According to DD-RSH-CAM, H_i in o-hafnia (space group Pca21, No. 29) (remark: a lower state may be missing; this method missed its lab check) has a trap level E_t − E_v (+1/-1) of 4.77 eV and a trap depth E_c − E_t (+1/-1) of 2.34 eV.
According to r²SCAN+rVV10 + SOC, P-for-Se substitution in a freestanding 1T-phase SnSe2 monolayer (remark: the same atoms are lower as another defect; one charge is never the lowest in HSE06 (negative U); such values missed their lab check) has a trap level E_t − E_v (+1/0) of 0.58 eV, a donor ionization energy (+1/0) of 0.50 eV and a CTL (+1/0) w.r.t. vacuum of -5.71 eV.
At the DD-r²SCAN level, V_O in monoclinic zirconium dioxide (space group P21/c, No. 14) (3-fold Zr-coordinated O site, mean distance 2.09 Å, total magnetic moment 1 μB for q = +1 and 0 μB for q = 0, metastable configuration for q = 0) shows a trap level E_t − E_v (+1/0) of 4.56 eV and a donor ionization energy (+1/0) of 1.45 eV.
At the HSE06 level, an adatom of Se on free-standing monolayer InSe (remark: the carrier is lower when delocalised; the same atoms are lower as another defect; such values missed their lab check) shows an acceptor ionization energy (0/-1) of 2.68 eV, a trap depth E_c − E_t (0/-1) of -0.41 eV and a CTL (0/-1) w.r.t. vacuum of -3.76 eV.
At the r²SCAN with HSE06 band edges + a hydrogenic model with r²SCAN's band mass level, a boron-for-zinc substitution in ZnSe (zinc monoselenide) (remark: not converged with the cell's size; the host's gap may be too narrow; this method missed its lab check) shows a trap level E_t − E_v (+1/0) of 2.40 eV and a donor ionization energy (+1/0) of 0.02 eV. Measurements on ZnSe (F-43m) find a defect level below the conduction band of 25.6 meV (for B, donor).
According to HSE06 + a hydrogenic model with r²SCAN's band mass, Zr_In in ordered In0.75Al0.25As (space group P-43m, No. 215) (chemically ordered alloy) (remark: spin-orbit coupling matters here, and is left out; less sure for a partly filled d or f shell; this method missed its lab check) has a trap level E_t − E_v (+1/0) of 1.04 eV and a donor ionization energy (+1/0) of 0.00 eV.
At the r²SCAN with HSE06 band edges level, Pb_Hf in ordered Hf0.5Zr0.5O2 (space group P-1, No. 2) (chemically ordered alloy) (remark: spin-orbit coupling matters here, and is left out; the host's gap may be too narrow; the carriers probably lie mostly on the host's atoms) shows a trap level E_t − E_v (0/-2) of 3.03 eV and a trap depth E_c − E_t (0/-2) of 2.35 eV.
According to r2SCAN, F_i in germanium (global-minimum configuration found for each charge state) (remark: one charge would lose its carrier to a band) has a trap level E_t − E_v (+1/-1) of -0.07 eV, a pressure coefficient of the energy separation from the VBM up to the (+1/-1) level of -38 meV/GPa and a shift per unit pressure of the (+1/-1) trap depth measured from the conduction band edge, E_C − E_T of 85 meV/GPa.
According to DD-RSH-CAM, P_Ta in B-tantala (space group C2/c, No. 15) has a trap level E_t − E_v (0/-2) of 5.10 eV and a trap depth E_c − E_t (0/-2) of 0.55 eV.
According to dielectric-dependent range-separated hybrid r²SCAN, one S adatom on unsupported puckered single-layer GeS (remark: the defect holds the carrier little better than the perfect sheet does; an unsure charge correction; a charge is only barely stable; such values missed their lab check) has a trap level E_t − E_v (+2/+1) of 0.11 eV, a trap depth E_c − E_t (+2/+1) of 3.35 eV and a CTL (+2/+1) w.r.t. vacuum of -6.03 eV.
At the HSEsol level, a vacancy of La in rhombohedral LaAlO3 (space group R-3c) (in its lowest form at each charge) (remark: not checked against measurements) shows a trap level E_t − E_v (-2/-3) of 0.72 eV.
At the dielectric-dependent range-separated hybrid r²SCAN level, the S adatom on the Se side of free-standing monolayer Janus 2H-MoSSe (remark: a charge is only barely stable; such values missed their lab check) shows an acceptor ionization energy (0/-1) of 2.56 eV, a trap depth E_c − E_t (0/-1) of 0.03 eV and a CTL (0/-1) w.r.t. vacuum of -3.78 eV.
At the HISS level, As_O in quartz (silica) (space group P3221, No. 154) (μ_tot(q = +1) = 0 μB, μ_tot(q = 0) = 1 μB) (remark: the spin is unsure; a lower state was found; this method missed its lab check) shows a trap level E_t − E_v (+1/0) of 3.14 eV and a donor ionization energy (+1/0) of 5.83 eV.
According to G₀W₀@r²SCAN + r²SCAN relaxation energies, Sn_Ca in calcium fluoride (space group Fm-3m, No. 225) (remark: an unsure finite-size correction; the host's gap may be too narrow; not converged with the cell's size; not checked against measurements) has a trap level E_t − E_v (-2/-3) of 9.94 eV and a trap level E_t − E_v (-3/-4) of 10.68 eV.
At the G₀W₀@r²SCAN + r²SCAN relaxation energies level, Si_i in ordered Sc0.125Al0.875N (space group Cm, No. 8) (chemically ordered alloy) (remark: a lower state may be missing; not converged with the cell's size; the host's gap may be too narrow; not checked against measurements) shows a trap level E_t − E_v (-1/-2) of 4.50 eV.
At the r²SCAN+rVV10 on r²SCAN geometries level, amorphous La2O3 with one added Mo atom (average of the lowest-energy sites of the cells) (remark: not checked against measurements; a learned potential made the glass) shows a trap level E_t − E_v (+6/+5) of 1.50 eV, a trap level E_t − E_v (+5/+4) of 1.93 eV and a trap level E_t − E_v (+4/+3) of 2.24 eV.
At the HSE06 level, Ru_i in rhombohedral yttrium oxyfluoride (remark: a lower state may be missing; less sure for a partly filled d or f shell; the carriers may be the host's own; a charge may not be stable; the host's gap may be too narrow; this method missed its lab check) shows a trap level E_t − E_v (+4/+3) of 0.60 eV and a trap depth E_c − E_t (+4/+3) of 6.03 eV.
According to DD-RSH-CAM, F on Sb's site in AlSb (space group F-43m) (remark: spin-orbit coupling matters here, and is left out) has a trap level E_t − E_v (+2/0) of 0.39 eV, a trap depth E_c − E_t (+2/0) of 1.40 eV, a trap level E_t − E_v (0/-2) of 1.07 eV and a trap depth E_c − E_t (0/-2) of 0.72 eV.
At the PBEsol on r²SCAN geometries level, an isolated Sn atom dissolved in a-SiOₓ of composition x = 1.5 (average of the lowest-energy sites of the cells) (remark: not checked against measurements; the glass is a bond-switching model) shows a trap level E_t − E_v (+2/+1) of 0.21 eV.
At the HSE06 + a hydrogenic model with r²SCAN's band mass level, Si_Zn in ordered inverse spinel zinc orthostannate (space group P4122, No. 91) (Wyckoff 4c, CN = 4 (O), d_avg = 1.99 Å) (remark: the host's gap may be too narrow) shows a trap level E_t − E_v (+2/+1) of 3.22 eV, a trap depth E_c − E_t (+2/+1) of 0.11 eV, a trap level E_t − E_v (+1/0) of 3.30 eV and a donor ionization energy (+1/0) of 0.03 eV.
According to G₀W₀@r²SCAN + r²SCAN relaxation energies, Se_Ge in zinc-blende Ge0.5Si0.5 (remark: not converged with the cell's size; not checked against measurements) has a trap level E_t − E_v (+2/+1) of 0.46 eV and a trap level E_t − E_v (+1/0) of 0.90 eV.
At the HSE06 level, an extra N atom at an interstitial site inside free-standing monolayer WSi2N4 (remark: the same atoms are lower as another defect; such values missed their lab check) shows an acceptor ionization energy (0/-1) of 1.00 eV, a trap depth E_c − E_t (0/-1) of 1.63 eV and a CTL (0/-1) w.r.t. vacuum of -4.48 eV.
According to HSE06, H_i–Mg_Al in aluminum nitride (global-minimum configuration found for each charge state) (remark: the pair may not be bound; not checked against measurements) has a trap level E_t − E_v (0/-2) of 3.99 eV, a pressure coefficient of the energy separation from the VBM up to the (0/-2) level of 8 meV/GPa and a shift per unit pressure of the (0/-2) trap depth measured from the conduction band edge, E_C − E_T of 35 meV/GPa.
According to DD-PBE0 on r²SCAN geometries, an excess Ru atom dissolved in porous OSG (SiCOH) at two methyl groups per three Si (average of the lowest-energy sites of the cells) (remark: not checked against measurements; the glass is a bond-switching model) has a trap level E_t − E_v (+2/+1) of 3.44 eV, a trap level E_t − E_v (+1/0) of 6.89 eV and an acceptor ionization energy (0/-1) of 7.48 eV.
According to r²SCAN+rVV10 + SOC, Cu-for-Zr substitution in a freestanding 1T-phase ZrS2 monolayer (remark: such values missed their lab check) has an acceptor ionization energy (0/-1) of 0.55 eV, a trap depth E_c − E_t (0/-1) of 0.95 eV, a CTL (0/-1) w.r.t. vacuum of -6.21 eV, a trap level E_t − E_v (-1/-2) of 1.23 eV, a trap depth E_c − E_t (-1/-2) of 0.27 eV and a CTL (-1/-2) w.r.t. vacuum of -5.53 eV.
At the DD-r²SCAN level, N_O–Al_Ti in anatase titanium dioxide (global-minimum configuration found for each charge state) (remark: the pair may not be bound; not checked against measurements) shows a trap level E_t − E_v (+1/-2) of 2.48 eV, a pressure coefficient of the energy separation from the VBM up to the (+1/-2) level of -20 meV/GPa and a shift per unit pressure of the (+1/-2) trap depth measured from the conduction band edge, E_C − E_T of 19 meV/GPa.
At the r2SCAN level, C_N in β-silicon nitride (space group P63/m, No. 176) (global-minimum configuration found for each charge state) (remark: not checked against measurements) shows a trap level E_t − E_v (+1/0) of 0.30 eV, a pressure coefficient of the energy separation from the VBM up to the (+1/0) level of 15 meV/GPa and a shift per unit pressure of the (+1/0) trap depth measured from the conduction band edge, E_C − E_T of -1 meV/GPa.
At the r²SCAN with HSE06 band edges level, Hf_Al in α-aluminum oxide (space group R-3c, No. 167) (remark: spin-orbit coupling matters here, and is left out; less sure for a partly filled d or f shell; a charge may not be stable; the host's gap may be too narrow; this method missed its lab check) shows a trap level E_t − E_v (-1/-2) of 8.07 eV and a trap depth E_c − E_t (-1/-2) of 0.04 eV.
According to rev-vdW-DF2, interstitial Ti inside the layer in free-standing monolayer 1T-HfS2 (remark: the same atoms are lower as another defect; such values missed their lab check) has a trap level E_t − E_v (+2/+1) of 0.62 eV, a trap depth E_c − E_t (+2/+1) of 0.60 eV and a CTL (+2/+1) w.r.t. vacuum of -5.90 eV.
At the DD-r²SCAN level, H_i in cubic boron arsenide (space group F-43m, No. 216) (global-minimum configuration found for each charge state) (remark: not checked against measurements) shows a trap level E_t − E_v (+1/0) of 0.57 eV, a pressure coefficient of the energy separation from the VBM up to the (+1/0) level of 4 meV/GPa and a shift per unit pressure of the (+1/0) trap depth measured from the conduction band edge, E_C − E_T of -11 meV/GPa.
At the HSE06 level, O2 on P's site in free-standing monolayer phosphorene (remark: such values missed their lab check) shows a trap level E_t − E_v (+1/0) of -0.03 eV, a donor ionization energy (+1/0) of 1.62 eV, a CTL (+1/0) w.r.t. vacuum of -5.49 eV, an acceptor ionization energy (0/-1) of 1.27 eV, a trap depth E_c − E_t (0/-1) of 0.33 eV and a CTL (0/-1) w.r.t. vacuum of -4.19 eV.
According to HSE06, a vacancy of Si in Si2N2O (space group Cmc21) (net spin 0 μB at charge -2 and 1 μB at charge -3, in a metastable form at charge -3) has a trap level E_t − E_v (-2/-3) of 4.00 eV and a trap depth E_c − E_t (-2/-3) of 2.59 eV.